compound, space group, case, functional, remark, PAW-sphere p spin population of the atom [electrons]
α-quartz SiO2, P3_221, "pair made of the hydrogen interstitial and substitutional phosphorus on the silicon site, charge -1, spin 1/2, about C1 symmetry, nucleus: O with 1 Si at 1.59 Å and 1 P at 1.77 Å, 1.77 Å from the atom with the most spin", DFT-HSE06, this charge is never the stable one, 0.066
sapphire (Al2O3), -, "substitutional indium on the aluminum site, charge -1, spin 1/2, about C3 symmetry, nucleus: O with 4 Al at 1.85 to 1.99 Å, 3.15 Å from the atom with the most spin, mean of 3 alike", DFT-HSE06, this charge is never the stable one, 0.001
InGaZnO4, P2/m, "pair made of a vacant indium site and substitutional nitrogen on the oxygen site, Ga and Zn ordered in rows, charge 0, spin 1, on the In site with 6 O at a mean 2.19 Å and the O site with 1 Ga and 3 In at a mean 2.15 Å, about C1 symmetry, nucleus: O with 1 N at 1.23 Å, part of the defect, 1.23 Å from the atom with the most spin", DFT-HSE06, -, 0.714
monoclinic HfO2, -, "pair made of the nitrogen interstitial and the hydrogen interstitial, charge +1, spin 1/2, about C1 symmetry, nucleus: O with 1 N at 1.35 Å and 3 Hf at 2.17 to 2.33 Å, 1.35 Å from the atom with the most spin", DFT-HSE06, this charge is never the stable one, 0.137
β-Si3N4, P6_3/m, "pair made of a vacant nitrogen site and substitutional germanium on the silicon site, charge -2, spin 1/2, on the N site with 3 Si at a mean 1.74 Å, about Cs symmetry, nucleus: N with 3 Si at 1.71 to 1.75 Å, 4.63 Å from the atom with the most spin, mean of 2 alike", DFT-HSE06, -, 0.002
anatase (TiO2), -, "vacant titanium site, charge 0, spin 1, about C1 symmetry, nucleus: O with 1 O at 1.21 Å and 2 Ti at 2.47 to 2.69 Å, 1.21 Å from the atom with the most spin", DFT-HSE06, the state is in doubt, 0.735
m-ZrO2, -, "pair made of interstitial oxygen and the hydrogen interstitial, charge 0, spin 1/2, about C1 symmetry, nucleus: O with 3 Zr at 2.04 to 2.13 Å, 2.38 Å from the atom with the most spin", DFT-HSE06, this charge is never the stable one, 0.062